At the DFT-LDA level, Ti₄V₃MoN₄ (Pmm2, #25) (remark: doubtful: it includes the strain energy of another functional's geometry) shows a formation energy from the elements of -1.47 eV/atom. At the GGA-PBEsol level, LaCu₂Si₂ (I4/mmm, #139) shows a density ρ of 6.446 g/cm^3, a mean NN distance of 2.553 angstrom, a cell parameter a of 4.104 angstrom, a c lattice constant of 9.854 angstrom and a mean distance between the lanthanum site and the 16 closest atoms of 3.175 angstrom. Measurements on it find a = 4.152, c = 9.932 Å (ThCr2Si2 type, powder, 300 K, X-ray diffraction). According to GGA-PBEsol, W₃MoSi₈ (C2/m, #12) ((010)-plane biaxial strain: +1.5%) has a N(E) within ~0.4 eV of E_F of 0.141 states/eV per atom, an E_strained − E_unstrained of 10.47 meV per atom and a mean in-plane normal stress in the tension-positive convention of 8.149 GPa. According to PBE+D3(BJ), BiSb₃SeTe₅ (R3m, #160) has a V/N of 31.0 Å^3/atom.